DFT results

Calculations on a neutral vacancy on the Au sublattice in orthorhombic BaAuSn in Imm2 (24-atom cell, from the pure elements) with HSE06 (remark: doubtful: it includes the strain energy of another functional's geometry) yield an energy of formation of 1.32 eV. Calculations on a neutral vacancy on the Zn sublattice in tetragonal ordered Mg₀.₈Zn₀.₂Rh in P4/mmm (40-atom cell, from the pure elements) with HSE06 (remark: doubtful: it includes the strain energy of another functional's geometry) yield an energy of formation of 3.45 eV. Calculations on neutral H at an interstitial site in tetragonal IrRh₄Al₅ in P4/mmm (40-atom cell, from the pure elements) with MACE-MPA-0 (machine-learned potential) yield an energy of formation of 0.96 eV. With PET-OMAD-S (machine-learned potential), we obtain for a neutral Pt-on-Al antisite (5-fold site) in tetragonal BaPtAl₆ in P4/mmm (32-atom cell, from the pure elements) an energy of formation of -1.91 eV. With r2SCAN, we obtain for a neutral vacancy on the Pb sublattice (site 1 of 2) in monoclinic Pb₆Se₅Te in C2/m (36-atom cell, from the pure elements) (remark: doubtful) an energy of formation of 2.22 eV. With MS-B86bl, we obtain for a neutral vanadium-on-Al antisite (14-fold site) in monoclinic V₂Al₃ in C2/m (30-atom cell, V-rich) (remark: doubtful: it includes the strain energy of another functional's geometry) an energy of formation of 0.22 eV. Calculations on neutral H at an interstitial site in rhombohedral RuMn₃S₆ in R3̄ (30-atom cell, from the pure elements) with PET-OMat-S (machine-learned potential) (remark: not the ground state) yield an energy of formation of 0.55 eV. With HSE06, we obtain for a neutral vacancy on the Ga sublattice (site 2 of 5) in monoclinic Ga₅Al₃As₆Sb₂ in Pm (32-atom cell, from the pure elements) (remark: doubtful: it includes the strain energy of another functional's geometry) an energy of formation of 3.72 eV. Calculations on a neutral Si-on-Ge antisite (site 1 of 7) in monoclinic ordered Sn₀.₁₈₇₅Ge₀.₄₃₇₅Si₀.₃₇₅ in Cm (48-atom cell, from the pure elements) with GAM (remark: doubtful: it includes the strain energy of another functional's geometry) yield an energy of formation of 0.04 eV. Calculations on a neutral vacancy on the Al sublattice in trigonal YbAl₂Si₂ in P3̄m1 (30-atom cell, from the pure elements) with HSE06 (remark: doubtful: it includes the strain energy of another functional's geometry) yield an energy of formation of 2.78 eV. Calculations on a neutral vacancy on the Zr sublattice in trigonal Hf₂Zr₂TaS₁₀ in P3̄m1 (45-atom cell, from the pure elements) with r²SCAN+D3(BJ) yield an energy of formation of 10.32 eV. With PBEsol, we obtain for a neutral vacancy on the S sublattice (site 2 of 2) in rhombohedral KCrS₂ in R3m (28-atom cell, from the pure elements) an energy of formation of 3.52 eV. With r²SCAN+D4, we obtain for a neutral Al-on-Ga antisite in tetragonal GaAl₂N₃ in P4/nmm (48-atom cell, from the pure elements) (remark: doubtful: it includes the strain energy of another functional's geometry) an energy of formation of -2.51 eV. With LDA, we obtain for the neutral In self-interstitial in trigonal InGa₇Te₂Se₆ in P3m1 (48-atom cell, from the pure elements) (remark: doubtful: it includes the strain energy of another functional's geometry) an energy of formation of 0.97 eV. Calculations on neutral O at an interstitial site in 1T-PtSe₂ (27-atom cell, Se-rich) with OFR2 (remark: doubtful: it includes the strain energy of another functional's geometry) yield an energy of formation of -0.03 eV. With PBEsol, we obtain for a neutral vacancy on the In sublattice in trigonal Mg₃La₃AuIn₂ in P31m (27-atom cell, from the pure elements) an energy of formation of 1.91 eV.